low-density amorphous InGaZnO4 (5.53 g/cm³), O atom (neighbours Zn at 1.88 Å (which has 2 O), Zn at 1.89 Å (4 O), In at 2.14 Å (5 O); 3.3 Å from the defect) at an O vacancy (charge 0; the missing O was bonded to 2 In, 1 Ga and 1 Zn; nearest metals Zn at 1.5 Å, Ga at 1.6 Å, In at 2.3 Å, In at 2.6 Å and Zn at 3.8 Å) by LAK with a full core hole on r2SCAN geometries (remark: such values missed their lab check; a learned potential made the glass) => O K-edge XAS onset shift vs. the same atom in the defect-free structure -0.17 eV, ΔE_centroid (O K-edge XAS, relative to the same atom without the defect) 0.01 eV
amorphous mixed oxide of indium, gallium and zinc in the atomic proportions 1:2:1, O atom (of a hydroxyl; neighbours Zn at 1.92 Å (which has 4 O), Zn at 1.99 Å (5 O); H at 0.964 Å; 0.96 Å from the defect) at interstitial H (charge +1; as a hydroxyl; nearest metals Zn at 2.4 Å, Zn at 2.5 Å, Zn at 2.7 Å, Ga at 3.1 Å and Ga at 3.1 Å) by LAK with a full core hole on r2SCAN geometries (remark: such values missed their lab check; a learned potential made the glass) => O K-edge XAS onset shift vs. the same atom in the defect-free structure 0.89 eV, ΔE_centroid (O K-edge XAS, relative to the same atom without the defect) 0.59 eV
amorphous In-Zn-O with In:Zn = 1:1, O atom (of those within 4 Å) whose 1s level changes most at an O vacancy (charge 0) by LAK with a full core hole on r2SCAN geometries (remark: such values missed their lab check; a learned potential made the glass; some sites may ionize in a larger cell; some sites aren't minima in HSE06; some sites include a lasting rearrangement of the glass) => average defect-induced shift in the oxygen K-edge absorption onset over 15 sites, each referenced to the same atom without the defect -0.26 eV, lowest value over 15 sites of the oxygen K-edge X-ray absorption onset shift, referenced to the same atom without the defect -0.74 eV, ΔE_onset (O K-edge XAS, same atom with defect minus without, max over 15 sites) 0.33 eV, 1σ width of the distribution of O K-edge absorption onset shifts over 15 sites 0.29 eV, ΔE_onset at the O K absorption edge (same atom, with defect minus without), mean over the 5 sites with 2 In + 2 Zn coordination -0.38 eV, ΔE_onset at the O K absorption edge (same atom, with defect minus without), mean over the 5 sites with 1 In + 3 Zn coordination 0.01 eV
Ga2O3 (amorphous), O atom (of a hydroxyl; neighbours Ga at 1.95 Å (which has 5 O), Ga at 1.96 Å (5 O); H at 0.975 Å; 0.98 Å from the defect) at interstitial H (charge +1; as a hydroxyl; nearest metals Ga at 2.3 Å, Ga at 2.4 Å, Ga at 2.5 Å, Ga at 2.7 Å and Ga at 3.1 Å) by r2SCAN with a full core hole (remark: such values missed their lab check; a learned potential made the glass) => O K-edge XAS onset shift vs. the same atom in the defect-free structure 1.55 eV, ΔE_centroid (O K-edge XAS, relative to the same atom without the defect) 1.23 eV
In2O3 (amorphous), O atom (of those within 4 Å) whose 1s level changes most at an O vacancy (charge +2) by r2SCAN with a full core hole (remark: such values missed their lab check; a learned potential made the glass; some sites aren't minima in HSE06; some sites include a lasting rearrangement of the glass) => average defect-induced shift in the oxygen K-edge absorption onset over 16 sites, each referenced to the same atom without the defect -0.18 eV, lowest value over 16 sites of the oxygen K-edge X-ray absorption onset shift, referenced to the same atom without the defect -0.58 eV, ΔE_onset (O K-edge XAS, same atom with defect minus without, max over 16 sites) 0.14 eV, 1σ width of the distribution of O K-edge absorption onset shifts over 16 sites 0.24 eV, shift of the onset of the O K-edge absorption (relative to the same atom without the defect, mean over the 9 sites where it's bonded to 3 In) -0.22 eV, shift of the onset of the O K-edge absorption (relative to the same atom without the defect, mean over the 7 sites where it's bonded to 4 In) -0.13 eV
amorphous mixed oxide of indium, gallium and zinc in the atomic proportions 2:1:2, O atom (of a hydroxyl; neighbours Zn at 2.09 Å (which has 4 O), In at 2.19 Å (6 O), In at 2.20 Å (6 O); H at 0.998 Å; 1.0 Å from the defect) at interstitial H (charge +1; as a hydroxyl; nearest metals In at 2.6 Å, Zn at 2.7 Å, In at 2.7 Å, In at 2.7 Å and In at 2.8 Å) by r2SCAN with half a core hole (remark: such values missed their lab check; a learned potential made the glass) => O K-edge XAS onset shift vs. the same atom in the defect-free structure 2.46 eV, ΔE_centroid (O K-edge XAS, relative to the same atom without the defect) 1.78 eV
amorphous mixed oxide of indium, gallium and zinc in the atomic proportions 4:2:3, O atom (of a hydroxyl; neighbours Zn at 2.09 Å (which has 5 O), In at 2.18 Å (6 O), In at 2.34 Å (6 O); H at 0.994 Å; 0.99 Å from the defect) at interstitial H (charge +1; as a hydroxyl; nearest metals Zn at 2.3 Å, In at 2.6 Å, In at 2.6 Å, Zn at 2.6 Å and In at 3.0 Å) by LAK with a full core hole on r2SCAN geometries (remark: such values missed their lab check; a learned potential made the glass; the structure isn't a minimum in HSE06; includes a lasting rearrangement of the glass) => O K-edge XAS onset shift vs. the same atom in the defect-free structure 1.77 eV, ΔE_centroid (O K-edge XAS, relative to the same atom without the defect) 0.94 eV
amorphous In-Ga-Zn oxide (In:Ga:Zn = 1:3:2), O atom (neighbours Ga at 1.85 Å (which has 4 O), Ga at 1.87 Å (4 O), Zn at 2.14 Å (3 O), Zn at 2.31 Å (4 O); 2.53 Å from the defect) at an O vacancy (charge 0; the missing O was bonded to 1 Ga and 3 Zn; nearest metals Zn at 1.4 Å, Ga at 1.6 Å, Zn at 2.0 Å, Zn at 2.0 Å and Ga at 3.1 Å) by r2SCAN with a full core hole (remark: such values missed their lab check; a learned potential made the glass) => O K-edge XAS onset shift vs. the same atom in the defect-free structure 0.24 eV, ΔE_centroid (O K-edge XAS, relative to the same atom without the defect) -0.11 eV
amorphous mixed oxide of indium, gallium and zinc in the atomic proportions 10:1:1, O atom (neighbours Ga at 1.90 Å (which has 4 O), In at 2.09 Å (5 O), In at 2.29 Å (6 O), In at 2.29 Å (4 O); 2.69 Å from the defect) at an O vacancy (charge 0; the missing O was bonded to 3 In; nearest metals In at 2.0 Å, In at 2.1 Å, In at 2.3 Å, In at 2.9 Å and Zn at 3.2 Å) by LAK with a full core hole on r2SCAN geometries (remark: such values missed their lab check; a learned potential made the glass; it may ionize in a larger cell) => O K-edge XAS onset shift vs. the same atom in the defect-free structure -0.75 eV, ΔE_centroid (O K-edge XAS, relative to the same atom without the defect) -0.24 eV
amorphous In-Ga-Zn oxide (In:Ga:Zn = 1:1:4), O atom (of a hydroxyl; neighbours Zn at 1.98 Å (which has 4 O), In at 2.06 Å (5 O); H at 0.985 Å; 0.99 Å from the defect) at interstitial H (charge +1; as a hydroxyl; nearest metals Zn at 2.3 Å, Ga at 2.5 Å, Zn at 2.5 Å, In at 2.6 Å and Zn at 2.9 Å) by r2SCAN with half a core hole (remark: such values missed their lab check; a learned potential made the glass; includes a lasting rearrangement of the glass) => O K-edge XAS onset shift vs. the same atom in the defect-free structure 1.58 eV, ΔE_centroid (O K-edge XAS, relative to the same atom without the defect) 1.62 eV
amorphous mixed oxide of indium, gallium and zinc in the atomic proportions 1:1:2, O atom (neighbours Ga at 1.78 Å (which has 3 O), Zn at 1.96 Å (4 O), Zn at 2.02 Å (4 O); 3.41 Å from the defect) at an O vacancy (charge +2; the missing O was bonded to 1 In, 1 Ga and 2 Zn; nearest metals Zn at 2.4 Å, In at 2.5 Å, Zn at 2.7 Å, Zn at 2.9 Å and Ga at 3.0 Å) by r2SCAN with half a core hole (remark: such values missed their lab check; a learned potential made the glass; includes a lasting rearrangement of the glass) => O K-edge XAS onset shift vs. the same atom in the defect-free structure -0.78 eV, ΔE_centroid (O K-edge XAS, relative to the same atom without the defect) -0.27 eV
amorphous mixed oxide of indium, gallium and zinc in the atomic proportions 5:1:6, O atom (neighbours Zn at 2.00 Å (which has 4 O), In at 2.10 Å (5 O), In at 2.11 Å (6 O), Zn at 2.13 Å (4 O); 2.59 Å from the defect) at an O vacancy (charge 0; the missing O was bonded to 2 In and 2 Zn; nearest metals In at 1.4 Å, Zn at 2.2 Å, Zn at 2.6 Å, Zn at 2.6 Å and In at 2.7 Å) by r2SCAN with half a core hole (remark: such values missed their lab check; a learned potential made the glass) => O K-edge XAS onset shift vs. the same atom in the defect-free structure -0.39 eV, ΔE_centroid (O K-edge XAS, relative to the same atom without the defect) -0.19 eV